Calculated properties

## tongbaite (trichromium dicarbide)
r2SCAN results
largest atomic moment: 1.64 μB
magnetisation: 0.00 T
size of the spin polarisation at Fermi level: 0.00 %
lead of parallel spins over the best other order: -50 meV per magnetic atom

## Nb₃O [R3̄c]
HSE06 results
theoretical band gap: 0.00 eV

## BiNbTi₂ [P4₂/mmc], (201) facet
r2SCAN results
surface energy: 1.50 J/m²

## ErS₂Tl [R3̄m]
a model fitted to full electron-phonon transport (PBEsol, on bands fitted to HSE06's) results
best power factor with electrons, as a mean over directions, by a model fitted to full matrix elements: 5.5 μW/(cm K²)

## CaGa₂Te₄ [Cccm]
r2SCAN results
bulk modulus: 28 GPa

## AlCOSc [R3̄m], temperature: 300, mass of: O, mass: 160.0
Boltzmann equation in r²SCAN, with O's mass set to 160 results
mean lattice thermal conductivity at 300 K by the Boltzmann equation in r2SCAN, with one element's mass changed: 12.17 W/(m K)
lattice thermal conductivity in its best direction at 300 K by the Boltzmann equation in r2SCAN, with one element's mass changed: 13.57 W/(m K)
lattice thermal conductivity in its worst direction at 300 K by the Boltzmann equation in r2SCAN, with one element's mass changed: 9.37 W/(m K)
ratio of the best direction's lattice thermal conductivity to the worst's at 300 K by the Boltzmann equation in r2SCAN, with one element's mass changed: 1.45
mean lattice thermal conductivity with one isotope of each element at 300 K by the Boltzmann equation in r2SCAN, with one element's mass changed: 12.19 W/(m K)
mean width of the phonons, as a share of their frequency, at 300 K by the Boltzmann equation in r2SCAN, with one element's mass changed: 1.95 %

## O₂₄Sb₁₄W [P1]
HSEsol results
energy of formation: -1.35 eV per atom

## CdMgS₄Zn₂ [Pc]
r²SCANh, of the electrons alone, at long wavelengths results
birefringence: 0.021
refractive index: 2.174

## vanadium monoarsenide [Cmcm]
r²SCAN, Reuss's bound at 300 K results
Reuss bulk modulus at 300 K by r2SCAN: 97.4 GPa

## Ag₂SeSnTe₃Zn [Cm]
r²SCAN+rVV10 results
volume: 30.1 Å³ per atom

## BaGa₂O₇Sb₂ [C2]
HSE06 results
theoretical least direct gap: 4.32 eV

## Sc2SiI2 [R-3m]
r2SCAN results
theoretical band gap: 0.09 eV

## CoScSi [Pnma]
r2SCAN results
density: 5.04 g/cm³
energy above competing phases: -58 meV/atom
cohesive energy: 5.25 eV/atom
states at Fermi level: 0.32 per eV per atom

## CaZn₁₁ [I4₁/amd]
r2SCAN results
phonon-limited resistivity at 300 K along the best direction in r2SCAN, with any correction for spin-orbit coupling: 14.43 μΩ cm

## Y4Ga4O11 [P1]
r2SCAN results
lattice thermal conductivity along a at 300 K by the Boltzmann equation in r2SCAN: 2.98 W/(m K)
lattice thermal conductivity along b at 300 K by the Boltzmann equation in r2SCAN: 2.84 W/(m K)
lattice thermal conductivity along c at 300 K by the Boltzmann equation in r2SCAN: 3.31 W/(m K)
free path beyond which half of the heat is carried at 300 K by the Boltzmann equation in r2SCAN: 23.1 nm
mean lattice thermal conductivity with one isotope of each element at 300 K by the Boltzmann equation in r2SCAN: 3.05 W/(m K)
share of the heat-carrying phonons' scattering that is by four-phonon collisions at 300 K by the Boltzmann equation in r2SCAN: 10.3 %

## FeSb₄ [C2/m], temperature: 300
Boltzmann equation in PBEsol results
mean width of the phonons, as a share of their frequency, at 300 K by the Boltzmann equation in PBEsol: 0.75 %
share of the lattice thermal conductivity that is tunnelling between modes at 300 K by the Boltzmann equation in PBEsol: 0.39 %

## Zn3SeS2 [Cc]
an optimally tuned hybrid with spin-orbit coupling results
theoretical band gap: 3.52 eV

## chromium(III) vanadate [C2/m]
Boltzmann equation in r²SCAN+U results
remark: without scattering by spins
ratio of the best direction's lattice thermal conductivity to the worst's at 300 K by the Boltzmann equation in r2SCAN+U: 2.38
lattice thermal conductivity in its worst direction at 300 K by the Boltzmann equation in r2SCAN+U: 5.96 W/(m K)
mean lattice thermal conductivity in r2SCAN+U at 300 K: 9.37 W/(m K)

## MgS₂Zn [P4̄m2]
B3LYP results
static permittivity: 7.7

## Hf2SnN MAX phase [P63/mmc]
r2SCAN results
width of the hyperbolic range of photon energy: 0.00 eV
chroma C*: 4
lightness L*: 79
redness a*: -4
yellowness b*: -2
least plasma energy over polarisations: 3.79 eV

## zinc(II) chloride [I4̄2d]
r2SCAN results
mean electron mass: 0.45 electron masses

## HfO₅Y₂ [Cmcm]
a fit to the RPA's screening (on r²SCAN's bands) results
inverse range of the screening: 1.36 Å⁻¹

## KCuSe [P63/mmc]
Boltzmann equation in r²SCAN+rVV10 results
share of the lattice thermal conductivity that is tunnelling between modes at 300 K by the Boltzmann equation in r2SCAN: 3.16 %
ratio of the best direction's lattice thermal conductivity to the worst's at 300 K by the Boltzmann equation in r2SCAN: 2.34
lattice thermal conductivity in its worst direction at 300 K by the Boltzmann equation in r2SCAN: 1.73 W/(m K)
mean width of the phonons, as a share of their frequency, at 300 K by the Boltzmann equation in r2SCAN: 2.40 %
mean lattice thermal conductivity at 300 K by the Boltzmann equation in r2SCAN: 3.27 W/(m K)

## BaPd2O4 [I41/a], (101) surface
r2SCAN results
surface energy: 1.07 J/m²

## HPS₂ [Pna2₁]
r2SCAN results
bulk modulus: 7 GPa

## GeO₆Si₂ [C2/c]
r2SCAN results
volume: 14.0 Å³ per atom

## Cu₂SiTe₄Zn [I4̄2m]
HSE06+D3 results
net moment: 0.00 μB per atom

## Ag₂Sr [Imma]
r2SCAN results
shear modulus: 19 GPa
Young's modulus: 50 GPa

## BaBS3 [P1]
HSE06, on the structure from r²SCAN+rVV10, of the electrons alone, at long wavelengths results
birefringence in HSE06: 0.328
refractive index in HSE06: 2.062

## Mg₄STe₃ [P4̄m2]
HSE06 results
theoretical band gap: 2.99 eV

## AsNiTa₂ [P2₁/m]
r²SCAN+rVV10 results
energy of formation: -0.48 eV per atom

## Co2TiSi [Fm-3m]
r2SCAN results
density: 6.91 g/cm³
energy above competing phases: -99 meV/atom
cohesive energy: 5.37 eV/atom
states at Fermi level: 0.20 per eV per atom